DFT results

Calculations on gaseous MnBr⁻ (sextet, anion of: manganese monobromide) with ωB97X-D3(BJ) yield a Mn-Br distance of 2.568 Å.

Calculations on substitutional Li in Ge (charge state -1, 2 unpaired electrons, free-carrier scattering neglected, defect concentration 1 × 10²⁰ cm⁻³) with PBEsol (partly with r2SCAN force constants) + T-matrix and Boltzmann transport (remark: the same calculation in r2SCAN missed its lab check on dopants that give free carriers; leaves out scattering by the defect's spin or reorientation; rough, as its electronic state depends on the k-points; the host's gap nearly or wholly closes in this functional; rough, as an atom is too loosely held to be harmonic) yield a mean phonon-defect scattering rate (0.5 THz) of 0.55 ns⁻¹, a mean phonon-defect scattering rate (1 THz) of 26 ns⁻¹, a mean phonon-defect scattering rate (1.5 THz) of 170 ns⁻¹, a mean phonon-defect scattering rate (2 THz) of 94 ns⁻¹, a mean phonon-defect scattering rate (3 THz) of 87 ns⁻¹ and a mean phonon-defect scattering rate (4 THz) of 140 ns⁻¹.

With LDA, we obtain for anatase TiO₂ co-doped with 1 Al and 1 Ta on Ti sites per 8 formula units (most stable configuration found, cell and ions fully relaxed, P-42m symmetry, ideal anatase axes (a ≤ b)) (remark: the same calculation in r2SCAN+rVV10 missed its lab check) a soft-mode frequency along a of 223 cm-1, a soft-mode frequency along b of 223 cm-1, a soft-mode frequency along c of 363 cm-1, a soft-mode share of the ionic permittivity along a of 0.29, a soft-mode share of the ionic permittivity along b of 0.29 and a soft-mode share of the ionic permittivity along c of 0.82.

With LAK with a full core hole on r2SCAN geometries, we obtain for an O atom (neighbours Ga at 1.87 Å (which has 4 O), Zn at 1.98 Å (4 O), Zn at 2.07 Å (4 O), In at 2.20 Å (6 O)) in a-InGaZnO₄ cooled at a rate of 270 × 10¹² K/s (quenched sample no. 1, free of defects, convolved with a 1 eV broadening function, energies calibrated on the observed peak of ZnO) (remark: not checked against measurements; a learned potential made the glass) a peak cross-section of the O K-edge absorption (1st of 2 peaks) of 0.95 Mb and a peak cross-section of the O K-edge absorption (2nd of 2 peaks) of 1.05 Mb.

Calculations on dissociation of adsorbed cyclo[CH₂CH₂CH₂CH₂CH₂CH₂] into cyclo[CH₂CH₂CH₂CH₂CH₂CH]* and H* on Co(0001) with RPBE//rev-vdW-DF2 yield an energy of the transition state relative to the gas-phase reactant of 1.57 eV.

With rev-vdW-DF2, we obtain for BO/RuAl(100) (Al-terminated) a shortest bond from adsorbate B to surface Ru of 1.95 Å, a shortest bond from adsorbate B to surface Al of 2.13 Å, a shortest bond from adsorbate O to surface Al of 2.00 Å and a B-O bond length within the adsorbate of 1.30 Å.

Calculations on C_i near the SiO₂/4H-SiC(11-20) interface (0.9 Å into the amorphous SiO2 from interface 1, bonded to 1 C + 1 O at charge +2, bonded to 1 O at charge -2) with HISS (remark: one site in one model; includes a wider rearrangement of the stack; the defect moves or rebonds away from this site; the same calculation in HSE06 missed its lab check) yield an effective correlation energy U (charge +1) of -1.22 eV.

With scalar-relativistic r2SCAN, we obtain for the isolated neutral Ru–Cs diatomic system (lowest-lying state found, rV(r)/(Z_1Z_2) in atomic units) (remark: not checked against measurements) a screening function (2.4 Å apart) of -5.26e-05.

Calculations on wurtzite Al₀.₆₇Sc₀.₃₃N co-doped with Zn (8.33% of cation sites) and Ti (8.33% of cation sites) (stress-free, Al₂₄Sc₁₆Ti₄Zn₄N₄₈ SQS supercell, one configuration) with r2SCAN (remark: not checked against measurements) yield a lattice constant a of 3.305 Å and a lattice constant c of 4.995 Å.

Calculations on the gas-phase ligand exchange Ru(C2H5)Cp(CO)2 + Si2H6 → RuHCp(CO)2 + CH3CH2SiH2SiH3 with ωB97X-D3(BJ) yield a Ru-H distance (new bond in the first product) of 1.58 Å, a Ru-H Mayer bond order (new bond in the first product) of 0.82, a Hirshfeld charge on the Ru in the first product of 0.26 e, a Si-C distance (new bond in the second product) of 1.88 Å, a Si-C Mayer bond order (new bond in the second product) of 1.07 and a Hirshfeld charge on the Si at the reaction site in the second product of 0.23 e.

Calculations on the protonolysis reaction SiHCl₃(g) + CH₃OH(g) → SiCl₃OCH₃(g) + H₂(g) with ωB97X-D3(BJ) yield a Si-H distance (reacting bond in the first reactant) of 1.47 Å, a Si-H Mayer bond order (reacting bond in the first reactant) of 0.94, a Hirshfeld charge on the Si in the first reactant of 0.35 e, a H-O distance (reacting bond in the second reactant) of 0.96 Å and a H-O Mayer bond order (reacting bond in the second reactant) of 0.98.

Calculations on an O vacancy near an interface of the HfO₂/SiO₂/Si(001) stack (0.3 Å into the Si from interface 1, the upper (001) face of Si against SiO2, total charge 0, reaction: among the atoms of Si-Si + HCl, a step that breaks Si-Si, Hf-Cl and O-H and forms Si-H, Si-Cl and Si-H) with r2SCAN (remark: one path at one site in one model; an end point may not be fully relaxed; the path dips below its end; not checked against measurements) yield an energy of the final state relative to the neutral site alone and HCl in the gas of 0.01 eV.

With rev-vdW-DF2//r2SCAN+rVV10, we obtain for the reaction SiMe3(NMe2) → SiMe3* + NMe2* (SiMe3(NMe2) = (dimethylamino)trimethylsilane) on amorphous Al2O3 with 7.2 F per nm² (1.11 nm² cell) (remark: r2SCAN+rVV10 missed its lab check on barriers; one patch of a glass that a learned potential made; the slab has a lower form) an activation barrier (from the adsorbed state) of 2.10 eV and a transition-state energy (relative to the separated reactants) of 0.34 eV.

With PBEsol ΔSCF on r2SCAN+rVV10 geometries, we obtain for a surface Ru atom (bonded to O and 9 Ru, and to 2 C of the adsorbate; 1.0 Å below the adsorbate-free surface's top heavy atom) beside intact adsorbed 3-hexyne on (2×2)-O/Ru(0001) (0.25 ML, hcp hollow) (areal coverage of 0.99 per square nanometer) (remark: its lab check passed, but had no case like this) a core-level Ru 3d5/2 binding energy (from the Fermi level, calibrated to one measured line) of 280.25 eV and a core-level Ru 3d5/2 binding-energy shift (relative to the substrate's own line) of 0.25 eV.

Calculations on 2H-MoSe2 (P63/mmc) with Nb on 12.5% of the Mo sites (2.0×10²¹ cm⁻³) (bulk layered crystal, periodic array of neutral dopants, at the undoped r2SCAN+rVV10 lattice, no spin-orbit coupling) with TASK on r2SCAN+rVV10 geometries (remark: the same calculation in HSE06 missed its lab check) yield an optical effective mass along c (undoped host with as many holes in rigid bands) of 1.59 m_e and an optical effective mass perpendicular to c (undoped host with as many holes in rigid bands) of 0.857 m_e.

Calculations on an In atom (bonded to 5 O; 3.57 Å from the defect) at an O vacancy (charge 0; the missing O was bonded to 2 In and 1 Ga; nearest metals Ga at 1.4 Å, In at 1.8 Å, In at 2.3 Å, Zn at 2.7 Å and Zn at 3.4 Å) in a-In–Ga–Zn–O with cation ratio In:Ga:Zn = 4:2:3 with r2SCAN (remark: such values missed their lab check, which had only other elements; a learned potential made the glass; the sign means little, as η is near 1) yield a quadrupole coupling C_Q of ¹¹⁵In of 165 MHz and a field-gradient asymmetry η of 0.99.